{"formula": "monoclinic WHf2Se3Te3", "sg": "Cm, monoclinic", "case": "at 4 GPa", "xc": "r2SCAN+SOC", "density of states within about 0.2 eV of the Fermi level [states/eV per atom]": 0.433}
{"formula": "trigonal Fe2Ga2Te5", "sg": "P-3m1, trigonal", "xc": "r2SCAN+rVV10", "remark": "not the ground state", "density of states within about 0.2 eV of the Fermi level [states/eV per atom]": 0.675, "spin polarisation near the Fermi level [%]": -63.20, "largest spin moment on one atom [μB]": 3.353}
{"formula": "cubic triuranium silicide", "sg": "Pm-3m, cubic", "xc": "r2SCAN+SOC", "density of states within about 0.2 eV of the Fermi level [states/eV per atom]": 1.997, "mean Fermi velocity [10⁵ m/s]": 1.739}
{"formula": "Pd4Sn2BiSb", "sg": "I-4m2", "case": "on the lattice of Au4Sn2BiSb", "xc": "HSE", "density of states within about 0.2 eV of the Fermi level [states/eV per atom]": 0.454}
{"formula": "AuCu3-type TmIn3", "xc": "rMS-RPBEl", "density of states within about 0.2 eV of the Fermi level [states/eV per atom]": 1.965, "mean Fermi velocity [10⁵ m/s]": 2.089, "spin polarisation near the Fermi level [%]": -77.47, "largest spin moment on one atom [μB]": 1.364}
{"formula": "tetragonal YZrGe", "sg": "I4/mmm, tetragonal", "xc": "r²SCAN", "density of states within about 0.2 eV of the Fermi level [states/eV per atom]": 1.066}
{"formula": "rhombohedral PbHgSSe", "sg": "R-3m, rhombohedral", "xc": "r²SCAN", "density of states within about 0.2 eV of the Fermi level [states/eV per atom]": 0.096}
{"formula": "cubic Mn2CuGa", "sg": "F-43m, cubic", "xc": "LDA", "density of states within about 0.2 eV of the Fermi level [states/eV per atom]": 0.554, "mean Fermi velocity [10⁵ m/s]": 1.752, "spin polarisation near the Fermi level [%]": -42.10, "largest spin moment on one atom [μB]": 2.300}
{"formula": "rhombohedral titanium diselenide", "sg": "R-3m, rhombohedral", "xc": "r2SCAN+rVV10", "density of states within about 0.2 eV of the Fermi level [states/eV per atom]": 0.220}
{"formula": "ZrTa6Nb2", "sg": "P-3m1", "xc": "HSE", "density of states within about 0.2 eV of the Fermi level [states/eV per atom]": 1.073}
{"formula": "B4N2PSb", "sg": "Cm", "xc": "rev-vdW-DF2", "density of states within about 0.2 eV of the Fermi level [states/eV per atom]": 0.132}
{"formula": "tetragonal Ti5WRe4", "sg": "P4/mmm, tetragonal", "case": "at 4 GPa", "xc": "optB86b-vdW", "density of states within about 0.2 eV of the Fermi level [states/eV per atom]": 0.956}